Simulation summary

At the transition-state theory on optB88-vdW//r2SCAN+rVV10 level, the reaction O-[C4H12NSi]* + Ru(EtCp)2 → O-Ru(EtCp)* + [C4H12NSi]EtCp (Ru(EtCp)2 = bis(ethylcyclopentadienyl)ruthenium) at a full inhibitor layer of bis(dimethylamino)dimethylsilane (bound by SiMe2(NMe2)2 + H* → SiC4H12N* + C2H7N; 2.1 per nm²) on OH-terminated amorphous SiO$_{2}$ (4.1 OH nm⁻²) (A = 1.45 nm², P = 10 Pa) (remark: not checked against measurements; from a constrained structure, not a true saddle; one patch of a glass that a learned potential made; the slab has a lower form; with estimated vibrations) shows a log10 of the surface reaction rate constant relative to the adsorbed state, k in s⁻¹, T = 250 °C of -29.0.